TiN(111), with a full layer of NH in the places of the next N versus methylated amorphous SiO2 (a model of SiOCH), with 2.8 Si-CH3 and 1.4 OH per nm², initial uptake of tricarbonyl(2,3-dimethylbutadiene)ruthenium with no inhibitor, precursor at 10 Pa
functional: transition-state theory on optB88-vdW//r²SCAN+rVV10 (no better than guessing on published processes)
remark: r2SCAN+rVV10 missed its lab check on sticking probabilities; first steps on ideal surfaces, not a film's selectivity; one patch of a glass that a learned potential made; the limits are for a further step that takes 1 s or no time; the slab may have a lower form; this approach missed its lab check on selectivity; uptake on NH-covered TiN may be too low; uptake on SiOCH may be too low
lower limit of log10 of the uptake rate on NH-covered TiN over that on SiOCH (150 °C): -12.3
lower limit of log10 of the uptake rate on NH-covered TiN over that on SiOCH (250 °C): -11.9
lower limit of log10 of the uptake rate on NH-covered TiN over that on SiOCH (350 °C): -11.7
upper limit of log10 of the uptake rate on NH-covered TiN over that on SiOCH (150 °C): -2.5
upper limit of log10 of the uptake rate on NH-covered TiN over that on SiOCH (250 °C): 0.3
upper limit of log10 of the uptake rate on NH-covered TiN over that on SiOCH (350 °C): 1.7